Computed values

compound & space group & system & method & remark & result \\
\hline
SnGeO4 & Cmmm & B substituting for Ge, 1 in 8 & LDA & doubtful: it includes the strain energy of another functional's geometry & energy of substitution 2.69 eV \\
NaLuRhSb & Imm2 & - & PBEsol & - & V/N 18.6 Å3/atom \\
Pt4GaSn & P4/mmm & - & MACE-MPA-0 (machine-learned potential) & without LO-TO splitting & ω$_{max}$(Γ) 219 cm⁻¹ \\
Ru5Rh7 & P2/m & Au substituting for Rh (next to 5 Rh and 7 Ru), 1 in 14 & PBEsol & - & energy of substitution 0.88 eV \\
Fe$_4$CoPd$_2$Ni & P4mm & (1 1 0) surface, film 5.6 angstroms in thickness & PBEsol & - & mean density of states in a window of roughly ±0.2 eV centred on E$_F$ 0.822 states/eV per atom; spin polarisation of the electronic states near the Fermi level -67.14 %; largest local spin magnetic moment μ$_{spin}$ 3.180 μ_B \\
Sb$_2$SeTe$_2$ & P2/m & isolated sheet, layer count 2 & LDA & - & IP 5.16 eV \\
Ca$_2$Pd$_2$In$_3$ & C2/m & (1 1 0) surface, film 8.0 angstroms in thickness & r2SCAN & - & calculated band-gap energy 0.00 eV \\
Sr2BaCa3N2Sb2 & Fmmm & - & r2SCAN & - & polycrystalline transverse sound velocity 3.112 km s⁻¹; θ$_D$ from the mean sound velocity 343.3 K \\
MgAuSb & I-4m2 & biaxially strained by -2% in the (001) plane & LDA+SOC & - & mean density of states in a window of roughly ±0.4 eV centred on E$_F$ 0.175 states/eV per atom \\
Ge$_2$Sb$_2$Se$_5$ & P-3m1 & isolated sheet, 1L & rev-vdW-DF2 & - & calculated minimum direct energy gap 0.731 eV \\
Sn3Ge2Se10 & P-3m1 & neutral Se vacancy (site 1 of 5), 45-atom cell, from the pure elements & LDA & doubtful: it includes the strain energy of another functional's geometry & defect formation enthalpy ΔH$_f$ 1.48 eV \\
MgIrP & P2$_1$/c & iron at the iridium position (FeIr), on 1 of 8 sublattice sites & r2SCAN & - & unit-cell edge length a 5.319 Å; b-axis length 5.167 Å; c 7.401 Å; average distance from the impurity site to the 3 nearest atoms 2.158 Å; volumetric strain based on volume per atom -1.642 % \\
Ta$_2$Ru$_5$As & Pbam & - & HSE06 & doubtful: it includes the strain energy of another functional's geometry & formation energy from the elements -0.57 eV per atom \\
La$_3$Ni$_7$Cu$_2$ & C2/m & - & SevenNet-0 (machine-learned potential) & - & V/N 15.6 Å3/atom \\
MgCuAs & - & (11-20) film, about 8 Å thick (on the ordered crystal's own axes) & PBEsol & - & calculated minimum direct energy gap 0.281 eV \\
Co$_7$Pt$_6$ & R-3m & (10-11) surface, film 8.1 angstroms in thickness & PBEsol & - & γ$_{surf}$ 2.16 J/m^2 \\
K$_2$LaO$_6$At & Fm-3m & (1 1 0) surface, film 9.2 angstroms in thickness & HSE06 & - & calculated band-gap energy 1.85 eV \\
HgSb$_{13}$Se$_7$Te$_{14}$ & R3 & - & HSE06+D3(BJ) & - & calculated max. energy gap near E$_F$ 0.490 eV; calculated electronic gap between occupied and empty levels 0.000 eV \\
Rb$_2$AuCl & R-3m & neutral interstitial lithium atom ($\mathrm{Li_{i}}$), vs. pure elements, 28 atoms/cell & r2SCAN & doubtful & defect formation enthalpy ΔH$_f$ 0.27 eV \\
NiAs-type TiSe & P6$_3$/mmc & tungsten at the titanium position (WTi), on 1 of 18 sublattice sites & SOGGA11 & - & energy of substitution 2.98 eV \\
Ti2Cu3Al & Cmmm & (100) surface, 8.3 Å film & r2SCAN & doubtful & vacuum work function 4.31 eV \\
Ga3PAs2 & - & (010) film, about 10 Å thick ({10-10} on the underlying hexagonal axes) & HSE06 & - & IP 5.30 eV \\
CaPtAl & Pbcm & neutral Pt-on-Ca antisite, 24-atom cell & HSE06 & - & mean density of states in a window of roughly ±0.4 eV centred on E$_F$ 0.354 states/eV per atom \\
Hf3P & Cmcm & (010) surface, 10.2 Å film & SOGGA & doubtful: it includes the strain energy of another functional's geometry & γ$_{surf}$ 2.15 J/m^2 \\